{"formula": "monoclinic Li2TlAg3Br6", "sg": "C2/m", "xc": "r²SCAN+rVV10", "volume per atom [Å3/atom]": 25.5}
{"formula": "monoclinic Y2GaSi", "sg": "P21/m", "xc": "r²SCAN", "(ρλ)_max (worst transport axis) [×10⁻¹⁶ Ω m²]": 173}
{"formula": "hexagonal LuInO3", "sg": "P63cm", "xc": "r²SCAN", "B/G": 2.54, "longitudinal wave speed c_L [km s⁻¹]": 5.53, "sound velocity v_T (shear mode) [km s⁻¹]": 2.81, "average elastic wave velocity v_m [km s⁻¹]": 3.15, "Debye temperature [K]": 393, "theoretical minimum κ_L [W/mK]": 1.1}
{"formula": "cubic MgMnZn4", "sg": "F-43m", "xc": "r²SCAN", "Mn quadrupolar coupling constant C_Q (absolute value) [MHz]": 3.74, "highest pure quadrupole resonance frequency of manganese [MHz]": 1.12, "principal component of the electric field gradient at the zinc site [×10²¹ V/m²]": -1.27, "(V_xx − V_yy)/V_zz at the Zn site": 0.96, "Zn quadrupolar coupling constant C_Q (absolute value) [MHz]": 3.76, "highest pure quadrupole resonance frequency of zinc [MHz]": 1.00}
{"formula": "cubic Ho", "sg": "Fm-3m", "xc": "r²SCAN", "average partial charge on holmium by Bader partitioning [e]": 0.02}
{"formula": "monoclinic C2H8N4O3", "sg": "P21/c", "xc": "r²SCAN+rVV10", "nitrogen 2p occupation number per atom": 4.0, "N 2p-band center vs. VBM (occupied states) [eV]": -4.94}
{"formula": "NaMn2H2Si3BO11", "sg": "P-1", "xc": "r²SCAN+U", "shortest H–O distance [Å]": 0.97, "shortest B–O distance [Å]": 1.44, "shortest Si–O distance [Å]": 1.60, "shortest Mn–O distance [Å]": 2.15, "shortest Na–O distance [Å]": 2.31}
{"formula": "orthorhombic HfCoAl2", "sg": "Cmcm", "xc": "r²SCAN", "real part of the dielectric constant at a wavelength of 633 nm": 1.4, "imaginary permittivity ε″ at 633 nm": 23}
{"formula": "monoclinic Ba3Sn2Bi3", "sg": "C2/m", "xc": "r²SCAN+rVV10", "total DOS at the Fermi energy calculated with SOC [per eV per atom]": 0.53}
{"formula": "orthorhombic NiTeSe", "sg": "Pmn21", "xc": "r²SCAN", "shortest Ni–Se distance [Å]": 2.55, "shortest Te–Se distance [Å]": 2.61}
{"formula": "monoclinic Sr2ZnSi", "sg": "P21/m", "xc": "r²SCAN", "modulus of rigidity (G) [GPa]": 24.6, "Young's modulus E [GPa]": 59.8, "Poisson's ratio σ": 0.22, "density ρ [g cm⁻³]": 3.78, "inverse volume compressibility [GPa]": 34.3, "Ranganathan–Ostoja-Starzewski anisotropy index": 0.46}
{"formula": "SrSnSe2", "sg": "Pmc21", "xc": "r²SCAN+rVV10", "elastic constant C11 [GPa]": 78.5, "elastic constant C12 [GPa]": 39.1, "elastic constant C13 [GPa]": 23.7, "elastic constant C22 [GPa]": 63.9, "elastic constant C23 [GPa]": 8.6, "elastic constant C33 [GPa]": 75.4}
{"formula": "NbV2B6", "sg": "P6/mmm", "xc": "r²SCAN", "ε_2 at 0.5 eV excluding the intraband (Drude) term": 59, "ε_2 at 0.75 eV excluding the intraband (Drude) term": 56, "ε_2 at 1 eV excluding the intraband (Drude) term": 45, "ε_2 at 1.25 eV excluding the intraband (Drude) term": 30, "ε_2 at 1.5 eV excluding the intraband (Drude) term": 22, "ε_2 at 2 eV excluding the intraband (Drude) term": 17}
{"formula": "orthorhombic La3InSb", "sg": "Fmmm", "xc": "r²SCAN+rVV10", "principal component of the electric field gradient at the indium site [×10²¹ V/m²]": -4.63, "(V_xx − V_yy)/V_zz at the In site": 0.04, "In quadrupolar coupling constant C_Q (absolute value) [MHz]": 86.5, "highest pure quadrupole resonance frequency of indium [MHz]": 14.4, "principal component of the electric field gradient at the antimony site [×10²¹ V/m²]": 5.16, "(V_xx − V_yy)/V_zz at the Sb site": 0.30}
{"formula": "monoclinic Tl2SnS2", "sg": "P21/c", "xc": "r²SCAN+rVV10", "principal component of the electric field gradient at the tin site [×10²¹ V/m²]": -15.3, "(V_xx − V_yy)/V_zz at the Sn site": 0.08}
{"formula": "monoclinic TlCu2ZrF8", "sg": "C2/m", "xc": "r²SCAN+U", "volume magnetization μ_0M [T]": 0.060, "spin polarization of the density of states at the Fermi level [%]": -100}